Formula  Symmetry  System  Theory  Remark  Result  experimental value
FeNi3B4  Pm  +5.4% shear strain between [010] and [001]  GGA-PBEsol  -  average nearest-neighbor distance 1.926 Å; smallest first-neighbour distance of boron 1.768 Å; longest B bond length in the first coordination shell 1.826 Å  -
Ni₃Pd  Fm3̄m  at 4 GPa  GGA-PBE  -  cell length a 5.762 Å; density 9.806 g cm⁻³; average nearest-neighbor distance 2.495 Å; smallest first-neighbour distance of palladium 2.495 Å; longest Pd bond length in the first coordination shell 2.495 Å; ΔV/V -2.119 %  -
GeSnN₂  R3̄m  at 5 GPa  r²SCAN  -  volume 12.6 Å³ per atom  -
CeTi  R-3m  -  GGA-PBE  -  D(E) averaged from about 0.2 eV below to about 0.2 eV above E_F 2.523 states/eV per atom; average v_F 2.416 10⁵ m/s  -
Sr2PbZrO6  Fm-3m  at 2.5 GPa  r²SCAN  -  lowest zone-center optical phonon frequency (negative if imaginary) -192.8 cm⁻¹  -
Cu₂GaBSi₂  P6̄m2  -  GGA-PBEsol  -  theoretical band-gap energy 0.00 eV  -
spinel MnTi₂O₄  -  uniaxially strained by +1% along [110]  BLYP  -  D(E) averaged from about 0.4 eV below to about 0.4 eV above E_F 0.557 states/eV per atom; spin polarization near the Fermi level -39.34 %; largest on-site spin moment 4.055 μB  -
InAlPSb  R3m  -  LDA  -  volume 26.5 Å³ per atom  -
Pt  -  -  AM05  -  bulk modulus B_0 293 GPa  bulk modulus 277 GPa (fcc)
Sc4InN5  R-3m  -  GGA-PBEsol  doubtful: it includes the strain energy of another functional's geometry  formation energy per atom -1.63 eV per atom  -
MgSnN2  P3m1  -2% biaxial strain in the (0001) plane  GGA-PBE  -  cell length a 3.384 Å; unit-cell edge length c 5.666 Å; density 5.055 g cm⁻³; average nearest-neighbor distance 2.050 Å; smallest first-neighbour distance of tin 2.004 Å; longest Sn bond length in the first coordination shell 2.138 Å  -
Ta₂VMoC₂  P3m1  -  PET-OMAD-S (machine-learned potential)  -  elastic stiffness coefficient c44 67.01 GPa; Poisson's ratio (Hill) 0.313; isotropic aggregate V_P 5.636 km s⁻¹; polycrystalline transverse sound velocity 2.940 km s⁻¹; Debye temperature derived from elastic moduli 421.7 K  -